Ca2Pd4As3 in I-4m2 / r2SCAN / volume per atom 19.7 Å³ per atom